Simulation summary

MgCd2RuO6 (space group P21/c) | r2SCAN | partial DOS of Cd 4d states at E_F per eV and Cd atom: 0.034 | partial DOS of Ru 4d states at E_F per eV and Ru atom: 1.23 | partial DOS of O 2p states at E_F per eV and O atom: 0.38
Hf4Pd (space group I4/mmm) | r2SCAN | partial DOS of Hf 5d states at E_F per eV and Hf atom: 0.84 | partial DOS of Pd 4d states at E_F per eV and Pd atom: 0.25
BaAgVTe3 (space group P21/m, no. 11) | r2SCAN+rVV10 | partial DOS of Ag 4d states at E_F per eV and Ag atom: 0.060 | partial DOS of Ba 5d states at E_F per eV and Ba atom: 0.066 | partial DOS of V 3d states at E_F per eV and V atom: 1.22 | partial DOS of Te 5s states at E_F per eV and Te atom: 0.004 | partial DOS of Te 5p states at E_F per eV and Te atom: 0.20
La6Sb2TeS3 (space group C2/m) | r2SCAN+rVV10 | partial DOS of La 5d states at E_F per eV and La atom: 0.60 | partial DOS of La 4f states at E_F per eV and La atom: 0.12 | partial DOS of Sb 5s states at E_F per eV and Sb atom: 0.002 | partial DOS of Sb 5p states at E_F per eV and Sb atom: 0.12 | partial DOS of Te 5s states at E_F per eV and Te atom: 0.002 | partial DOS of Te 5p states at E_F per eV and Te atom: 0.057
ScSnO2 (space group R-3m, no. 166) | r2SCAN | partial DOS of Sc 3d states at E_F per eV and Sc atom: 0.016 | partial DOS of Sn 5s states at E_F per eV and Sn atom: 0.11 | partial DOS of Sn 5p states at E_F per eV and Sn atom: 0.21 | partial DOS of O 2p states at E_F per eV and O atom: 0.028
Ta5NbW6 (space group Immm, no. 71) | r2SCAN | partial DOS of Ta 5d states at E_F per eV and Ta atom: 0.52 | partial DOS of Nb 4d states at E_F per eV and Nb atom: 0.49 | partial DOS of W 5d states at E_F per eV and W atom: 0.76
La6BiSe3S2 (space group C2/m, no. 12) | r2SCAN+rVV10 | partial DOS of La 5d states at E_F per eV and La atom: 0.77 | partial DOS of La 4f states at E_F per eV and La atom: 0.19 | partial DOS of Bi 6s states at E_F per eV and Bi atom: 0.002 | partial DOS of Bi 6p states at E_F per eV and Bi atom: 0.12 | partial DOS of Se 4p states at E_F per eV and Se atom: 0.062 | partial DOS of S 3p states at E_F per eV and S atom: 0.057
Tl2BiSbSe4 (space group Imma, no. 74) | r2SCAN+rVV10 | partial DOS of Se 4p states at E_F per eV and Se atom: 0.004
Hf2TaFe (space group P4/mmm, no. 123) | r2SCAN | partial DOS of Hf 5d states at E_F per eV and Hf atom: 0.58 | partial DOS of Ta 5d states at E_F per eV and Ta atom: 0.87 | partial DOS of Fe 3d states at E_F per eV and Fe atom: 0.49
Zr3RhPtAuZn3 (space group P-6, no. 174) | r2SCAN | partial DOS of Zr 4d states at E_F per eV and Zr atom: 0.80 | partial DOS of Rh 4d states at E_F per eV and Rh atom: 0.21 | partial DOS of Pt 5d states at E_F per eV and Pt atom: 0.16 | partial DOS of Au 5d states at E_F per eV and Au atom: 0.060 | partial DOS of Zn 3d states at E_F per eV and Zn atom: 0.007
LaAcTh2As4 (space group P2/m, no. 10) | r2SCAN+rVV10 | partial DOS of La 5d states at E_F per eV and La atom: 0.56 | partial DOS of La 4f states at E_F per eV and La atom: 0.091 | partial DOS of Ac 6d states at E_F per eV and Ac atom: 0.51 | partial DOS of Ac 5f states at E_F per eV and Ac atom: 0.086 | partial DOS of Th 6d states at E_F per eV and Th atom: 0.52 | partial DOS of Th 5f states at E_F per eV and Th atom: 0.25
EuPdAt4O12 (space group C2, no. 5) | r2SCAN | partial DOS of Eu 5d states at E_F per eV and Eu atom: 0.033 | partial DOS of Eu 4f states at E_F per eV and Eu atom: 4.42 | partial DOS of Pd 4d states at E_F per eV and Pd atom: 0.043 | partial DOS of At 6p states at E_F per eV and At atom: 0.17 | partial DOS of O 2p states at E_F per eV and O atom: 0.032
double perovskite Sr2FeIrO6 (space group C2/m, no. 12) | r2SCAN+U | partial DOS of Sr 4d states at E_F per eV and Sr atom: 0.032 | partial DOS of Fe 3d states at E_F per eV and Fe atom: 0.17 | partial DOS of Ir 5d states at E_F per eV and Ir atom: 1.13 | partial DOS of O 2p states at E_F per eV and O atom: 0.14
Ag2Zn3 (space group I4/mmm, no. 139) | r2SCAN | partial DOS of Ag 4d states at E_F per eV and Ag atom: 0.029 | partial DOS of Zn 3d states at E_F per eV and Zn atom: 0.004
WNiIr2 (space group I4/mmm, no. 139) | r2SCAN | partial DOS of W 5d states at E_F per eV and W atom: 0.43 | partial DOS of Ni 3d states at E_F per eV and Ni atom: 1.18 | partial DOS of Ir 5d states at E_F per eV and Ir atom: 0.72
Y12Pd5In (space group Immm, no. 71) | r2SCAN | partial DOS of Y 4d states at E_F per eV and Y atom: 0.89 | partial DOS of Pd 4d states at E_F per eV and Pd atom: 0.13 | partial DOS of In 5s states at E_F per eV and In atom: 0.012 | partial DOS of In 5p states at E_F per eV and In atom: 0.35
Sc2NiPtC (space group P4/mmm) | r2SCAN | partial DOS of Sc 3d states at E_F per eV and Sc atom: 0.51 | partial DOS of Ni 3d states at E_F per eV and Ni atom: 0.72 | partial DOS of Pt 5d states at E_F per eV and Pt atom: 0.19 | partial DOS of C 2p states at E_F per eV and C atom: 0.35
Pd6Ag2P (space group Fm-3m) | r2SCAN | partial DOS of Pd 4d states at E_F per eV and Pd atom: 0.25 | partial DOS of Ag 4d states at E_F per eV and Ag atom: 0.092 | partial DOS of P 3p states at E_F per eV and P atom: 0.37
Pd12Cu3Ag (space group P4/mmm, no. 123) | r2SCAN | partial DOS of Pd 4d states at E_F per eV and Pd atom: 1.34 | partial DOS of Cu 3d states at E_F per eV and Cu atom: 0.14 | partial DOS of Ag 4d states at E_F per eV and Ag atom: 0.065
Sc3Au2Ga3 (space group Cmcm, no. 63) | r2SCAN | partial DOS of Sc 3d states at E_F per eV and Sc atom: 0.75 | partial DOS of Au 5d states at E_F per eV and Au atom: 0.088 | partial DOS of Ga 4s states at E_F per eV and Ga atom: 0.016 | partial DOS of Ga 4p states at E_F per eV and Ga atom: 0.32
Ca8CuZn2 (space group C2/m, no. 12) | r2SCAN | partial DOS of Ca 3d states at E_F per eV and Ca atom: 0.71 | partial DOS of Cu 3d states at E_F per eV and Cu atom: 0.040 | partial DOS of Zn 3d states at E_F per eV and Zn atom: 0.004
YSc2CBi (space group P4/mmm, no. 123) | r2SCAN | partial DOS of Y 4d states at E_F per eV and Y atom: 0.79 | partial DOS of Sc 3d states at E_F per eV and Sc atom: 1.03 | partial DOS of C 2p states at E_F per eV and C atom: 0.091 | partial DOS of Bi 6s states at E_F per eV and Bi atom: 0.031 | partial DOS of Bi 6p states at E_F per eV and Bi atom: 0.078
Pt5AuZn6 (space group Cmmm, no. 65) | r2SCAN | partial DOS of Pt 5d states at E_F per eV and Pt atom: 0.13 | partial DOS of Au 5d states at E_F per eV and Au atom: 0.042 | partial DOS of Zn 3d states at E_F per eV and Zn atom: 0.007
SrCu2GaAl (space group P4/nmm, no. 129) | r2SCAN | partial DOS of Sr 4d states at E_F per eV and Sr atom: 0.59 | partial DOS of Cu 3d states at E_F per eV and Cu atom: 0.11 | partial DOS of Ga 4s states at E_F per eV and Ga atom: 0.053 | partial DOS of Ga 4p states at E_F per eV and Ga atom: 0.51 | partial DOS of Al 3p states at E_F per eV and Al atom: 0.70